Relaxed structures from a DFT study of W on Pt's site at the 1/2⟨110⟩ 60° dislocation in Pt (Fm-3m)

They can include metastable forms and reference structures, such as a clean host or a free molecule. Learned potentials proposed many of the starting structures, and made any amorphous part.

The defect in the dipole's cell (Pt629W), relaxed in PBEsol with the first 423 atoms held:
630
Lattice="42.2779 0 -0.6929 1.1936 27.1104 0.6847 0 0 8.3149" pbc="T T T"
Pt 40.86 10.074 -0.264
Pt 42.398 12.442 -0.335
Pt 39.259 14.587 -0.259
Pt 14.929 1.365 -0.198
Pt 39.349 7.726 -0.17
Pt 36.134 9.88 -0.16
Pt 37.696 12.225 -0.211
Pt 41.211 3.319 -0.053
Pt 37.839 5.403 -0.083
Pt 34.557 14.402 -0.139
Pt 34.724 0.798 -0.013
Pt 39.685 1.034 0.012
Pt 36.293 3.096 -0.031
Pt 32.961 19.008 -0.016
Pt 28.44 18.987 0.079
Pt 30.981 21.285 0.077
Pt 6.497 8.136 0.16
Pt 23.827 19.183 0.162
Pt 19.104 19.406 0.208
Pt 25.807 21.382 0.175
Pt 20.867 21.591 0.25
Pt 27.601 23.53 0.167
Pt 3.283 10.302 0.276
Pt 32.673 23.462 0.268
Pt 22.611 23.738 0.27
Pt 1.832 7.935 0.397
Pt 3.902 3.552 0.641
Pt 0.425 5.613 0.55
Pt 34.325 25.638 0.584
Pt 2.385 1.282 0.67
Pt 5.384 5.79 0.67
Pt 7.409 1.505 0.841
Pt 36.349 21.351 0.757
Pt 37.831 23.591 0.782
Pt 42.799 23.824 0.782
Pt 39.347 25.862 0.753
Pt 41.306 21.53 0.872
Pt 39.896 19.208 1.022
Pt 40.049 12.33 1.115
Pt 41.607 14.702 1.062
Pt 38.444 16.842 1.143
Pt 12.444 1.446 1.191
Pt 9.064 3.68 1.159
Pt 41.734 7.829 1.162
Pt 38.498 9.97 1.181
Pt 35.341 12.139 1.224
Pt 36.91 14.479 1.191
Pt 14.135 3.605 1.255
Pt 40.266 5.507 1.277
Pt 10.762 5.854 1.346
Pt 36.963 7.631 1.253
Pt 13.284 8.148 1.343
Pt 33.757 16.672 1.294
Pt 35.228 19.006 1.259
Pt 37.2 0.908 1.405
Pt 42.171 1.156 1.377
Pt 38.747 3.204 1.353
Pt 8.763 8.133 1.436
Pt 30.706 18.963 1.42
Pt 2.049 26.11 1.411
Pt 7.009 26.345 1.436
Pt 10.299 10.499 1.458
Pt 11.866 12.784 1.473
Pt 13.451 15.044 1.499
Pt 8.742 15.061 1.545
Pt 15.062 17.283 1.539
Pt 10.327 17.362 1.539
Pt 26.149 19.072 1.509
Pt 7.154 19.589 1.536
Pt 28.346 21.308 1.51
Pt 3.893 21.74 1.505
Pt 8.726 21.892 1.52
Pt 30.121 23.47 1.534
Pt 5.439 24.047 1.453
Pt 5.625 10.413 1.583
Pt 7.17 12.741 1.56
Pt 4.032 14.919 1.631
Pt 5.595 17.263 1.58
Pt 21.477 19.298 1.577
Pt 2.381 19.417 1.591
Pt 16.719 19.502 1.596
Pt 11.931 19.631 1.558
Pt 33.658 21.317 1.557
Pt 23.322 21.483 1.603
Pt 13.566 21.857 1.617
Pt 25.098 23.625 1.606
Pt 10.327 24.161 1.561
Pt 4.186 8.041 1.68
Pt 0.937 10.184 1.742
Pt 2.468 12.557 1.679
Pt 0.869 17.07 1.684
Pt 18.426 21.693 1.653
Pt 20.14 23.853 1.695
Pt 15.229 24.049 1.711
Pt 11.971 26.372 1.709
Pt 16.908 26.219 1.792
Pt 2.878 5.714 1.933
Pt 1.406 3.435 2.005
Pt 35.275 23.471 2.022
Pt 4.893 1.414 2.082
Pt 36.84 25.73 2.113
Pt 41.839 25.987 2.124
Pt 6.46 3.672 2.175
Pt 40.326 23.708 2.189
Pt 42.273 19.314 2.337
Pt 38.853 21.428 2.261
Pt 42.398 12.442 2.437
Pt 40.791 16.959 2.449
Pt 9.943 1.492 2.474
Pt 40.859 10.074 2.507
Pt 39.259 14.587 2.513
Pt 37.541 19.102 2.509
Pt 14.929 1.365 2.573
Pt 8.079 5.824 2.644
Pt 39.349 7.726 2.602
Pt 36.134 9.88 2.612
Pt 37.696 12.225 2.561
Pt 34.557 14.402 2.632
Pt 36.102 16.73 2.608
Pt 36.293 3.096 2.741
Pt 41.211 3.319 2.719
Pt 11.615 3.668 2.662
Pt 37.839 5.403 2.688
Pt 13.394 5.828 2.683
Pt 34.724 0.798 2.759
Pt 39.685 1.034 2.783
Pt 11.017 8.177 2.773
Pt 12.629 10.482 2.798
Pt 14.214 12.732 2.826
Pt 32.961 19.008 2.756
Pt 30.98 21.285 2.848
Pt 2.986 23.939 2.84
Pt 4.534 26.236 2.789
Pt 6.497 8.136 2.932
Pt 7.97 10.47 2.898
Pt 9.519 12.784 2.899
Pt 15.803 14.967 2.87
Pt 11.096 15.078 2.904
Pt 17.423 17.193 2.923
Pt 7.96 17.331 2.938
Pt 12.695 17.344 2.923
Pt 28.44 18.987 2.851
Pt 23.827 19.183 2.934
Pt 4.767 19.512 2.939
Pt 9.541 19.634 2.925
Pt 25.807 21.382 2.947
Pt 1.466 21.637 2.916
Pt 6.312 21.83 2.886
Pt 11.142 21.902 2.95
Pt 27.601 23.53 2.939
Pt 7.883 24.131 2.87
Pt 9.486 26.403 2.935
Pt 3.283 10.302 3.048
Pt 4.817 12.664 3.001
Pt 6.387 15.004 2.968
Pt 3.231 17.173 3.01
Pt 19.104 19.406 2.98
Pt 14.325 19.58 2.967
Pt 20.867 21.591 3.021
Pt 15.994 21.783 3.035
Pt 32.672 23.462 3.04
Pt 22.611 23.738 3.042
Pt 12.779 24.121 3.044
Pt 1.679 14.814 3.077
Pt 17.681 23.958 3.103
Pt 1.832 7.935 3.169
Pt 14.443 26.308 3.173
Pt 0.425 5.613 3.322
Pt 2.385 1.282 3.441
Pt 3.902 3.552 3.412
Pt 5.385 5.79 3.442
Pt 34.325 25.638 3.356
Pt 36.348 21.351 3.529
Pt 39.347 25.862 3.524
Pt 7.409 1.505 3.613
Pt 41.306 21.53 3.643
Pt 37.831 23.591 3.554
Pt 42.799 23.824 3.553
Pt 41.607 14.702 3.833
Pt 39.896 19.208 3.794
Pt 9.064 3.68 3.931
Pt 41.734 7.829 3.933
Pt 40.049 12.33 3.886
Pt 38.444 16.842 3.915
Pt 12.444 1.446 3.963
Pt 14.135 3.605 4.027
Pt 40.266 5.507 4.048
Pt 36.963 7.631 4.025
Pt 38.498 9.97 3.953
Pt 35.341 12.139 3.996
Pt 36.91 14.479 3.962
Pt 35.228 19.006 4.031
Pt 42.171 1.156 4.149
Pt 38.747 3.204 4.125
Pt 10.763 5.854 4.118
Pt 13.284 8.148 4.114
Pt 33.757 16.672 4.065
Pt 37.2 0.908 4.177
Pt 8.763 8.133 4.208
Pt 10.299 10.499 4.23
Pt 11.866 12.784 4.245
Pt 30.706 18.963 4.192
Pt 5.439 24.047 4.225
Pt 2.049 26.11 4.182
Pt 7.009 26.345 4.208
Pt 7.17 12.741 4.331
Pt 13.451 15.044 4.271
Pt 8.742 15.061 4.316
Pt 15.062 17.283 4.311
Pt 10.327 17.362 4.311
Pt 26.149 19.072 4.281
Pt 21.477 19.298 4.349
Pt 7.153 19.589 4.308
Pt 11.931 19.631 4.33
Pt 28.345 21.308 4.282
Pt 33.657 21.317 4.329
Pt 3.893 21.74 4.277
Pt 8.726 21.892 4.292
Pt 30.12 23.47 4.306
Pt 10.327 24.161 4.332
Pt 5.625 10.413 4.355
Pt 2.468 12.557 4.45
Pt 4.032 14.919 4.403
Pt 5.595 17.263 4.352
Pt 2.381 19.417 4.362
Pt 16.719 19.502 4.367
Pt 23.322 21.483 4.375
Pt 18.426 21.693 4.425
Pt 13.566 21.857 4.389
Pt 25.097 23.625 4.377
Pt 4.186 8.041 4.452
Pt 0.937 10.184 4.514
Pt 0.869 17.07 4.456
Pt 20.14 23.853 4.467
Pt 15.229 24.049 4.482
Pt 11.971 26.372 4.48
Pt 16.908 26.219 4.564
Pt 2.878 5.714 4.705
Pt 1.406 3.435 4.777
Pt 35.275 23.471 4.794
Pt 4.894 1.414 4.854
Pt 6.46 3.672 4.947
Pt 36.84 25.729 4.884
Pt 41.839 25.987 4.895
Pt 38.853 21.428 5.033
Pt 40.325 23.708 4.96
Pt 42.273 19.314 5.109
Pt 9.943 1.492 5.246
Pt 42.398 12.442 5.208
Pt 40.791 16.959 5.22
Pt 14.929 1.365 5.345
Pt 40.859 10.074 5.279
Pt 37.696 12.225 5.332
Pt 39.259 14.587 5.284
Pt 37.541 19.102 5.281
Pt 11.615 3.668 5.433
Pt 8.079 5.824 5.416
Pt 39.349 7.726 5.373
Pt 36.134 9.88 5.384
Pt 34.557 14.402 5.404
Pt 36.102 16.73 5.38
Pt 34.724 0.798 5.53
Pt 36.293 3.096 5.513
Pt 41.211 3.319 5.491
Pt 37.839 5.403 5.46
Pt 13.394 5.828 5.455
Pt 11.017 8.177 5.545
Pt 32.961 19.008 5.528
Pt 39.685 1.034 5.555
Pt 12.629 10.482 5.569
Pt 14.214 12.732 5.597
Pt 15.803 14.967 5.641
Pt 28.44 18.987 5.622
Pt 30.98 21.285 5.62
Pt 2.986 23.939 5.612
Pt 7.883 24.131 5.642
Pt 4.534 26.236 5.56
Pt 6.497 8.136 5.703
Pt 7.97 10.47 5.67
Pt 9.519 12.784 5.67
Pt 6.387 15.004 5.739
Pt 11.096 15.078 5.675
Pt 17.423 17.193 5.695
Pt 7.96 17.331 5.71
Pt 12.695 17.344 5.695
Pt 23.827 19.183 5.705
Pt 4.767 19.512 5.711
Pt 9.541 19.634 5.697
Pt 14.325 19.58 5.739
Pt 25.806 21.382 5.718
Pt 1.465 21.637 5.688
Pt 6.312 21.83 5.658
Pt 11.142 21.902 5.722
Pt 27.6 23.529 5.711
Pt 9.486 26.403 5.706
Pt 3.283 10.302 5.819
Pt 4.817 12.664 5.772
Pt 1.679 14.814 5.848
Pt 3.231 17.173 5.782
Pt 19.104 19.406 5.751
Pt 20.867 21.591 5.793
Pt 15.994 21.783 5.807
Pt 32.672 23.462 5.812
Pt 22.61 23.738 5.813
Pt 12.779 24.121 5.815
Pt 1.832 7.935 5.94
Pt 17.68 23.958 5.875
Pt 14.443 26.308 5.944
Pt 0.425 5.613 6.093
Pt 34.325 25.638 6.127
Pt 2.385 1.282 6.213
Pt 3.902 3.552 6.184
Pt 5.385 5.79 6.213
Pt 36.348 21.351 6.3
Pt 37.831 23.591 6.326
Pt 42.799 23.824 6.325
Pt 39.347 25.862 6.296
Pt 7.409 1.505 6.384
Pt 41.306 21.53 6.415
Pt 41.607 14.702 6.605
Pt 39.896 19.208 6.565
Pt 12.444 1.446 6.735
Pt 9.064 3.68 6.702
Pt 41.734 7.829 6.705
Pt 38.498 9.97 6.725
Pt 40.049 12.33 6.658
Pt 36.91 14.479 6.734
Pt 38.444 16.842 6.686
Pt 14.135 3.605 6.798
Pt 40.266 5.507 6.82
Pt 36.963 7.631 6.797
Pt 35.341 12.139 6.768
Pt 33.757 16.672 6.837
Pt 35.228 19.006 6.802
Pt 37.2 0.908 6.948
Pt 42.171 1.156 6.921
Pt 38.747 3.204 6.897
Pt 10.762 5.854 6.889
Pt 13.284 8.148 6.886
Pt 8.763 8.133 6.98
Pt 10.299 10.499 7.002
Pt 11.866 12.784 7.017
Pt 13.451 15.044 7.042
Pt 30.706 18.962 6.963
Pt 3.893 21.74 7.048
Pt 5.439 24.047 6.996
Pt 2.049 26.11 6.954
Pt 7.009 26.345 6.979
Pt 5.625 10.413 7.126
Pt 7.17 12.741 7.103
Pt 8.742 15.061 7.088
Pt 5.595 17.263 7.123
Pt 15.062 17.283 7.083
Pt 10.327 17.362 7.083
Pt 26.149 19.072 7.053
Pt 21.477 19.298 7.12
Pt 2.381 19.417 7.134
Pt 16.719 19.502 7.139
Pt 7.153 19.589 7.08
Pt 11.931 19.631 7.101
Pt 28.345 21.308 7.054
Pt 33.657 21.317 7.101
Pt 23.322 21.483 7.147
Pt 8.726 21.892 7.063
Pt 30.12 23.47 7.078
Pt 25.097 23.625 7.149
Pt 10.327 24.161 7.104
Pt 4.186 8.041 7.224
Pt 2.468 12.557 7.222
Pt 4.032 14.919 7.174
Pt 0.869 17.07 7.227
Pt 18.426 21.693 7.196
Pt 13.566 21.857 7.16
Pt 20.14 23.853 7.239
Pt 0.937 10.184 7.286
Pt 15.229 24.049 7.254
Pt 16.908 26.219 7.336
Pt 11.971 26.372 7.252
Pt 1.406 3.435 7.549
Pt 2.878 5.714 7.477
Pt 4.893 1.414 7.625
Pt 35.275 23.471 7.566
Pt 6.46 3.672 7.718
Pt 40.325 23.708 7.732
Pt 36.84 25.729 7.656
Pt 41.839 25.987 7.667
Pt 38.853 21.428 7.804
Pt 42.273 19.314 7.88
Pt 9.943 1.492 8.018
Pt 40.791 16.959 7.992
Pt 37.541 19.102 8.053
Pt 11.615 3.668 8.205
Pt 8.079 5.824 8.187
Pt 13.393 5.828 8.227
Pt 36.102 16.73 8.152
Pt 11.017 8.177 8.317
Pt 12.629 10.482 8.341
Pt 4.533 26.236 8.332
Pt 7.97 10.47 8.442
Pt 14.214 12.732 8.369
Pt 9.519 12.784 8.442
Pt 15.803 14.967 8.413
Pt 11.096 15.078 8.447
Pt 6.312 21.83 8.429
Pt 2.986 23.939 8.384
Pt 7.883 24.131 8.414
Pt 4.817 12.664 8.544
Pt 6.387 15.004 8.511
Pt 17.423 17.193 8.467
Pt 7.96 17.331 8.482
Pt 12.695 17.344 8.467
Pt 4.767 19.512 8.483
Pt 9.541 19.634 8.468
Pt 14.325 19.58 8.511
Pt 1.465 21.637 8.46
Pt 11.142 21.902 8.493
Pt 9.485 26.403 8.478
Pt 1.679 14.814 8.62
Pt 3.231 17.173 8.554
Pt 15.994 21.783 8.578
Pt 17.68 23.958 8.647
Pt 12.779 24.121 8.587
Pt 14.443 26.308 8.716
Pt 24.832 0.915 -0.366
Pt 29.761 0.767 -0.282
Pt 19.887 1.141 -0.292
Pt 26.504 3.088 -0.28
Pt 28.154 5.291 -0.185
Pt 23.299 5.435 -0.23
Pt 31.402 2.982 -0.139
Pt 33.006 5.249 -0.097
Pt 29.803 7.509 -0.138
Pt 25.009 7.64 -0.128
Pt 34.582 7.553 -0.112
Pt 31.404 9.776 -0.118
Pt 26.676 9.866 -0.132
Pt 28.28 12.098 -0.08
Pt 32.986 12.08 -0.123
Pt 23.577 12.274 -0.054
Pt 29.862 14.355 -0.053
Pt 25.167 14.494 0.008
Pt 31.428 16.642 -0.038
Pt 20.491 14.742 0.06
Pt 26.768 16.724 0.053
Pt 22.111 16.966 0.122
Pt 29.295 25.685 0.235
Pt 24.328 25.876 0.279
Pt 19.376 26.112 0.375
Pt 27.29 0.83 1.026
Pt 22.361 1.025 1.049
Pt 17.408 1.26 1.143
Pt 24.057 3.187 1.1
Pt 28.95 3.018 1.153
Pt 19.131 3.397 1.154
Pt 30.59 5.239 1.243
Pt 25.723 5.394 1.196
Pt 20.883 5.552 1.179
Pt 15.933 5.751 1.247
Pt 27.368 7.561 1.247
Pt 22.66 7.732 1.235
Pt 32.246 0.74 1.261
Pt 33.846 3.011 1.324
Pt 35.42 5.311 1.309
Pt 32.189 7.507 1.269
Pt 17.9 7.95 1.262
Pt 29.029 9.789 1.269
Pt 33.767 9.81 1.255
Pt 24.314 9.903 1.28
Pt 19.613 10.17 1.298
Pt 30.631 12.062 1.289
Pt 25.924 12.152 1.32
Pt 32.21 14.357 1.293
Pt 14.958 10.408 1.369
Pt 21.237 12.394 1.354
Pt 16.559 12.637 1.41
Pt 27.514 14.398 1.367
Pt 22.83 14.612 1.421
Pt 29.096 16.657 1.395
Pt 18.15 14.86 1.466
Pt 24.441 16.835 1.476
Pt 19.772 17.084 1.527
Pt 26.806 25.771 1.622
Pt 31.793 25.648 1.724
Pt 21.85 25.993 1.714
Pt 24.828 0.922 2.406
Pt 29.76 0.766 2.489
Pt 19.877 1.131 2.478
Pt 26.501 3.101 2.494
Pt 21.595 3.278 2.502
Pt 31.401 2.981 2.635
Pt 16.643 3.509 2.587
Pt 28.177 5.272 2.583
Pt 23.339 5.476 2.553
Pt 18.423 5.653 2.591
Pt 29.789 7.505 2.637
W 25.013 7.639 2.606
Pt 20.262 7.841 2.619
Pt 26.648 9.812 2.648
Pt 32.985 12.08 2.648
Pt 33.005 5.25 2.675
Pt 34.576 7.552 2.657
Pt 15.575 8.061 2.685
Pt 31.397 9.775 2.653
Pt 21.942 10.059 2.665
Pt 17.284 10.294 2.717
Pt 28.28 12.091 2.692
Pt 23.58 12.256 2.72
Pt 29.867 14.364 2.718
Pt 31.429 16.645 2.734
Pt 18.9 12.516 2.767
Pt 25.169 14.484 2.779
Pt 20.492 14.739 2.831
Pt 26.767 16.722 2.824
Pt 22.111 16.961 2.891
Pt 29.29 25.691 3.004
Pt 24.327 25.877 3.05
Pt 19.372 26.109 3.146
Pt 27.289 0.83 3.797
Pt 22.359 1.023 3.82
Pt 17.408 1.259 3.916
Pt 28.951 3.016 3.931
Pt 24.054 3.184 3.872
Pt 19.128 3.395 3.923
Pt 25.722 5.388 3.927
Pt 20.879 5.549 3.947
Pt 32.246 0.741 4.032
Pt 30.589 5.239 4.021
Pt 15.932 5.751 4.017
Pt 32.189 7.506 4.04
Pt 27.37 7.554 3.982
Pt 22.66 7.725 3.97
Pt 17.899 7.949 4.032
Pt 29.027 9.787 4.039
Pt 33.767 9.81 4.025
Pt 24.315 9.902 4.018
Pt 33.847 3.011 4.096
Pt 35.42 5.311 4.079
Pt 19.613 10.169 4.077
Pt 14.958 10.408 4.14
Pt 30.63 12.061 4.059
Pt 25.924 12.15 4.088
Pt 21.238 12.392 4.13
Pt 27.513 14.397 4.136
Pt 32.21 14.357 4.065
Pt 16.56 12.637 4.181
Pt 22.83 14.611 4.192
Pt 18.15 14.86 4.237
Pt 29.096 16.655 4.167
Pt 24.441 16.835 4.246
Pt 19.772 17.084 4.297
Pt 26.805 25.771 4.393
Pt 31.793 25.648 4.495
Pt 21.849 25.992 4.487
Pt 24.83 0.915 5.178
Pt 19.886 1.139 5.25
Pt 29.763 0.766 5.26
Pt 26.506 3.083 5.27
Pt 21.591 3.277 5.274
Pt 23.295 5.431 5.333
Pt 25.011 7.629 5.335
Pt 31.401 2.982 5.408
Pt 16.639 3.509 5.359
Pt 33.006 5.249 5.446
Pt 28.155 5.288 5.352
Pt 18.413 5.653 5.363
Pt 29.802 7.508 5.412
Pt 34.582 7.553 5.426
Pt 20.247 7.837 5.395
Pt 31.404 9.775 5.424
Pt 26.674 9.86 5.43
Pt 21.961 10.043 5.433
Pt 32.986 12.08 5.418
Pt 15.57 8.059 5.453
Pt 17.284 10.294 5.489
Pt 28.279 12.095 5.463
Pt 23.578 12.271 5.493
Pt 18.9 12.518 5.541
Pt 29.862 14.354 5.489
Pt 31.428 16.641 5.505
Pt 25.166 14.494 5.551
Pt 20.491 14.742 5.602
Pt 26.767 16.725 5.595
Pt 22.11 16.967 5.661
Pt 29.293 25.686 5.773
Pt 24.326 25.875 5.822
Pt 19.375 26.112 5.918
Pt 27.302 0.807 6.569
Pt 22.361 1.02 6.592
Pt 24.057 3.17 6.643
Pt 17.409 1.259 6.687
Pt 28.946 3.02 6.699
Pt 19.121 3.395 6.696
Pt 25.729 5.36 6.718
Pt 20.858 5.545 6.721
Pt 32.247 0.74 6.804
Pt 30.587 5.243 6.79
Pt 15.927 5.75 6.79
Pt 32.211 7.507 6.812
Pt 27.397 7.564 6.773
Pt 22.63 7.725 6.761
Pt 17.877 7.948 6.805
Pt 29.042 9.794 6.811
Pt 33.771 9.813 6.798
Pt 24.311 9.935 6.807
Pt 19.616 10.168 6.844
Pt 30.634 12.061 6.831
Pt 32.209 14.357 6.836
Pt 33.847 3.011 6.867
Pt 35.419 5.312 6.851
Pt 14.958 10.407 6.912
Pt 25.923 12.174 6.862
Pt 21.241 12.395 6.899
Pt 27.513 14.406 6.909
Pt 29.097 16.655 6.938
Pt 16.559 12.637 6.953
Pt 22.825 14.633 6.964
Pt 18.15 14.861 7.009
Pt 24.442 16.842 7.019
Pt 19.772 17.084 7.069
Pt 26.805 25.766 7.164
Pt 31.792 25.648 7.267
Pt 21.849 25.993 7.258
Pt 21.594 3.28 8.045
Pt 16.641 3.51 8.131
Pt 18.415 5.654 8.137
Pt 20.246 7.838 8.158
Pt 15.571 8.06 8.231
Pt 21.96 10.047 8.209
Pt 17.284 10.294 8.26
Pt 18.9 12.518 8.309

The defect in the perfect supercell (Pt242W), relaxed in PBEsol with the first 39 atoms held:
243
Lattice="21.6026 0 1.3858 12.0015 20.3671 1.3858 0 0 8.3149" pbc="T T T"
Pt 7.201 6.789 1.386
Pt 8.801 9.052 1.386
Pt 8.001 4.526 2.772
Pt 9.601 6.789 2.772
Pt 6.401 9.052 2.772
Pt 11.201 9.052 2.772
Pt 25.603 9.052 2.772
Pt 17.602 11.315 2.772
Pt 22.403 11.315 2.772
Pt 19.202 13.578 2.772
Pt 20.803 15.841 2.772
Pt 7.201 6.789 4.157
Pt 8.801 9.052 4.157
Pt 20.002 11.315 4.157
Pt 21.603 13.578 4.157
Pt 8.001 4.526 5.543
Pt 9.601 6.789 5.543
Pt 6.401 9.052 5.543
Pt 11.201 9.052 5.543
Pt 25.603 9.052 5.543
Pt 17.602 11.315 5.543
Pt 22.403 11.315 5.543
Pt 19.202 13.578 5.543
Pt 20.803 15.841 5.543
Pt 7.201 6.789 6.929
Pt 8.801 9.052 6.929
Pt 20.002 11.315 6.929
Pt 21.603 13.578 6.929
Pt 8.001 4.526 8.315
Pt 9.601 6.789 8.315
Pt 6.401 9.052 8.315
Pt 11.201 9.052 8.315
Pt 25.603 9.052 8.315
Pt 17.602 11.315 8.315
Pt 22.403 11.315 8.315
Pt 19.202 13.578 8.315
Pt 20.803 15.841 8.315
Pt 20.002 11.315 9.701
Pt 21.603 13.578 9.701
Pt 2.404 -0.001 1.391
Pt 7.208 0.001 1.385
Pt 12.005 0.002 1.384
Pt 16.842 0.001 1.367
Pt 18.416 2.229 1.367
Pt 4.002 2.259 1.388
Pt 8.803 2.266 1.386
Pt 13.603 2.264 1.388
Pt 5.6 4.524 1.386
Pt 10.403 4.527 1.386
Pt 15.204 4.529 1.388
Pt 12.002 6.788 1.386
Pt 16.802 6.789 1.385
Pt 13.6 9.054 1.386
Pt 10.401 11.318 1.386
Pt 15.203 11.315 1.386
Pt 12.001 13.58 1.387
Pt 13.601 15.84 1.39
Pt 19.203 0.001 2.732
Pt 4.822 -0.001 2.774
Pt 9.599 0.001 2.769
Pt 14.401 0.002 2.774
Pt 1.608 2.263 2.775
Pt 6.405 2.265 2.773
Pt 11.202 2.264 2.771
Pt 16.012 2.258 2.768
Pt 20.812 2.275 2.784
Pt 3.204 4.525 2.774
Pt 12.805 4.525 2.773
Pt 17.602 4.529 2.774
Pt 22.406 4.529 2.774
Pt 4.801 6.788 2.772
Pt 14.401 6.791 2.771
Pt 19.2 6.789 2.772
Pt 24.003 6.789 2.772
Pt 16 9.058 2.77
Pt 20.802 9.051 2.771
Pt 8.002 11.317 2.771
Pt 12.803 11.311 2.771
Pt 27.204 11.314 2.772
Pt 9.604 13.58 2.772
Pt 14.402 13.578 2.772
Pt 24.002 13.58 2.772
Pt 28.804 13.582 2.771
Pt 11.203 15.84 2.776
Pt 16 15.843 2.775
Pt 25.607 15.844 2.77
Pt 30.407 15.853 2.771
Pt 12.793 18.111 2.77
Pt 17.605 18.104 2.773
Pt 22.407 18.106 2.771
Pt 27.214 18.112 2.769
Pt 31.992 18.142 2.753
Pt 2.401 -0.001 4.157
Pt 7.204 -0.001 4.161
Pt 11.981 0.001 4.157
Pt 21.595 0.005 4.16
Pt 4.001 2.258 4.16
Pt 8.802 2.264 4.159
Pt 13.604 2.259 4.157
Pt 18.41 2.26 4.158
Pt 5.599 4.524 4.159
Pt 10.402 4.526 4.157
Pt 15.207 4.526 4.157
Pt 20 4.535 4.159
Pt 12.002 6.787 4.157
Pt 16.795 6.809 4.157
Pt 21.602 6.792 4.159
Pt 13.602 9.05 4.158
Pt 18.403 9.056 4.157
Pt 23.203 9.052 4.158
Pt 10.4 11.312 4.159
Pt 15.201 11.318 4.158
Pt 24.804 11.316 4.157
Pt 12.009 13.559 4.159
Pt 16.801 13.58 4.158
Pt 26.403 13.579 4.156
Pt 13.596 15.842 4.159
Pt 18.401 15.841 4.158
Pt 23.205 15.843 4.156
Pt 28.002 15.839 4.157
Pt 15.2 18.109 4.159
Pt 20.003 18.103 4.157
Pt 24.803 18.11 4.156
Pt 29.596 18.094 4.166
Pt 4.798 -0.002 5.547
Pt 9.595 -0.001 5.545
Pt 14.399 0.002 5.54
Pt 1.59 2.257 5.548
Pt 6.398 2.262 5.546
Pt 11.199 2.264 5.543
Pt 16.011 2.257 5.546
Pt 20.81 2.275 5.536
Pt 3.197 4.524 5.546
Pt 12.804 4.525 5.541
Pt 17.601 4.529 5.54
Pt 22.405 4.529 5.546
Pt 4.802 6.788 5.543
Pt 14.401 6.79 5.544
Pt 19.199 6.789 5.544
Pt 24.003 6.789 5.545
Pt 16 9.058 5.545
Pt 20.802 9.051 5.544
Pt 8.001 11.317 5.544
Pt 12.803 11.31 5.546
Pt 27.204 11.315 5.543
Pt 9.604 13.579 5.545
Pt 14.402 13.578 5.545
Pt 24.003 13.579 5.543
Pt 28.805 13.576 5.543
Pt 11.202 15.839 5.542
Pt 15.999 15.843 5.543
Pt 25.6 15.843 5.542
Pt 30.406 15.834 5.543
Pt 12.792 18.111 5.548
Pt 17.602 18.104 5.545
Pt 22.399 18.102 5.543
Pt 27.196 18.105 5.542
Pt 31.996 18.109 5.544
Pt 28.812 20.364 5.543
Pt 19.202 0.001 5.583
Pt 7.201 -0.001 6.931
Pt 12.002 0.002 6.928
Pt 16.841 0.001 6.947
Pt 21.563 0.002 6.95
Pt 18.414 2.228 6.948
Pt 3.993 2.258 6.932
Pt 8.799 2.264 6.93
Pt 13.6 2.264 6.926
Pt 5.598 4.524 6.93
Pt 10.402 4.526 6.929
Pt 15.203 4.529 6.926
Pt 20 4.515 6.931
Pt 12.002 6.788 6.929
Pt 16.802 6.788 6.929
Pt 21.602 6.786 6.931
Pt 18.402 9.05 6.929
Pt 13.6 9.053 6.93
Pt 23.202 9.053 6.929
Pt 10.401 11.318 6.931
Pt 15.203 11.314 6.93
Pt 24.803 11.317 6.929
Pt 12.001 13.58 6.931
Pt 16.801 13.579 6.93
Pt 26.403 13.579 6.929
Pt 13.6 15.839 6.928
Pt 18.4 15.84 6.929
Pt 23.204 15.843 6.93
Pt 28 15.839 6.929
Pt 15.202 18.105 6.928
Pt 20.002 18.101 6.93
Pt 24.803 18.109 6.928
Pt 29.595 18.094 6.919
Pt 4.801 -0.002 8.317
Pt 9.602 0.001 8.315
Pt 14.415 0.006 8.314
W 19.202 0.002 8.316
Pt 20.777 2.227 8.318
Pt 1.591 2.256 8.317
Pt 6.399 2.262 8.316
Pt 11.202 2.264 8.315
Pt 15.99 2.273 8.314
Pt 3.198 4.524 8.316
Pt 12.804 4.527 8.315
Pt 17.603 4.514 8.315
Pt 22.402 4.525 8.317
Pt 4.802 6.788 8.316
Pt 14.402 6.792 8.315
Pt 19.202 6.781 8.315
Pt 24.009 6.796 8.316
Pt 20.802 9.049 8.315
Pt 16.002 9.052 8.315
Pt 8.001 11.318 8.315
Pt 12.801 11.316 8.316
Pt 27.203 11.313 8.314
Pt 9.601 13.587 8.316
Pt 14.401 13.577 8.316
Pt 24.002 13.58 8.314
Pt 28.803 13.581 8.316
Pt 15.999 15.841 8.316
Pt 25.606 15.844 8.315
Pt 11.2 15.855 8.316
Pt 30.406 15.853 8.316
Pt 12.814 18.096 8.316
Pt 17.602 18.104 8.316
Pt 22.405 18.105 8.315
Pt 27.213 18.112 8.315
Pt 31.99 18.141 8.334
Pt 14.389 20.362 8.318
Pt 21.564 0.001 9.684
Pt 20.001 4.516 9.701
Pt 21.603 6.787 9.7
Pt 18.402 9.05 9.7
Pt 23.202 9.054 9.701
Pt 24.802 11.314 9.701
Pt 16.801 13.579 9.701
Pt 26.398 13.571 9.7
Pt 18.401 15.841 9.701
Pt 23.206 15.844 9.7
Pt 28.004 15.843 9.7
Pt 15.204 18.104 9.706
Pt 20.005 18.103 9.701
Pt 24.812 18.11 9.699
Pt 29.63 18.142 9.7
